Simulation summary

YCrO3 (yttrium chromium oxide) (Pnma) by HSE06 → calculated band gap E_g 4.43 eV
TlCaPO4·6H2O (Pmn21) by r2SCAN+rVV10 → calculated band gap E_g 4.92 eV
Nb4GeC2 (Cmcm) by r2SCAN → calculated band gap E_g 0.00 eV
HfO2 (hafnium oxide) (P-3m1) by r2SCAN → calculated band gap E_g 5.14 eV; vs expt.: HfO2 (phase not stated): band gap 5.8 eV (approximate)
BaCaTi2O6 (I4mm) by HSE06 → calculated band gap E_g 3.55 eV
SrNiGe (strontium nickel germanide) (Pnma) by r2SCAN → calculated band gap E_g 0.00 eV
intermetallic CaScRh2 (P4/mmm) by r2SCAN → calculated band gap E_g 0.00 eV
Al4SiO8 (P-1) by HSE06 → calculated band gap E_g 6.43 eV; vs expt.: Al4SiO8 (mullite, Pbam): band gap 7.7 eV (single crystal, 2:1-mullite)
AlTi2O5 (aluminum titanium oxide) (C2/m) by HSE06 → calculated band gap E_g 0.00 eV
CuRu2V3O12 (copper ruthenium vanadium oxide) (P-1) by r2SCAN+U → calculated band gap E_g 0.00 eV
Ba6SnNb4O18 (barium tin niobium oxide) (R-3m) by DD-r2SCANH with spin-orbit coupling → calculated band gap E_g 5.59 eV
ScHf2Sn (Cmcm) by r2SCAN → calculated band gap E_g 0.00 eV
Sr2Sc2O5 (Cmce) by HSE06 → calculated band gap E_g 4.90 eV
Si2Se (Cmcm) by an optimally tuned hybrid with spin-orbit coupling → calculated band gap E_g 0.90 eV
Sc4Ni4Ge7 (scandium nickel germanide) (I4/mmm) by r2SCAN → calculated band gap E_g 0.00 eV
Bi4O4Se3 (Amm2) by r2SCAN+rVV10 → calculated band gap E_g 0.92 eV
InAsS4 (I-4) by HSEsol → calculated band gap E_g 2.97 eV
brownmillerite-type Ca2Al2O5 by HSE06 → calculated band gap E_g 5.30 eV
intermetallic Pd7Cu (Fm-3m) by OFR2 → calculated band gap E_g 0.00 eV
ZrTaO4 (zirconium tantalum oxide) (C2/m) by HSE06 → calculated band gap E_g 1.12 eV
K3ScSi2O7 (P63/mmc) by PBE0 → calculated band gap E_g 6.00 eV
BaNi2F6 (barium nickel fluoride) (Pnma) by r2SCAN → calculated band gap E_g 3.38 eV
CuMn4GaS8 (F-43m) by HSE06 → calculated band gap E_g 0.00 eV
Rb2MoO4 (rubidium molybdenum oxide) (C2/m) by HSE06 → calculated band gap E_g 6.00 eV